DFT results

HSE06 on r2SCAN geometries run on cubic silicon in Fd-3m, cubic, Al_i at the interstitial-type Frank partial, Burgers vector 1/3⟨111⟩, line along ⟨110⟩, fault plane (111), core structure: 5/7 ring, with every atom fourfold, one defect per 15.4 Å of line (remark: not checked against measurements) finished: most stable charge state (at the core, Fermi level at mid-gap) = -1 e, most stable charge state (in the bulk, Fermi level at mid-gap) = 1 e, transition level above the bulk valence band (+1/-1, at the core) = 0.54 eV, transition level above the bulk valence band (+2/+1, in the bulk) = 0.22 eV